Calculated properties

SeO2 in P42/mbc by evGW0@PBEsol => computed band gap 5.7 eV
Mg2LaYNi4Ga4 in C2/m by LDA (remark: doubtful: it includes the strain energy of another functional's geometry) => formation energy -0.5 eV/atom